| compound | space group | case | method | remark | result |
|---|---|---|---|---|---|
| SnAlAuSe₄ | I-4, tetragonal | - | MS2 | - | enthalpy of formation -0.44 eV per atom |
| Sn₂GeZnS₄ | Pm, monoclinic | - | LDA | - | harmonic average of the effective mass of holes over crystal directions 1.153 m_0 |
| CdK₂SiTe₄ | Fmm2, orthorhombic | +2.25% equibiaxial strain in (010) | r²SCAN | doubtful | conduction-band effective mass 0.67 m_0 |
| Cs4RbAuO2Te | P4/mmm | on the lattice of Cs4RbAuO2Se | RS-DDH | - | theoretical electronic band gap 3.11 eV |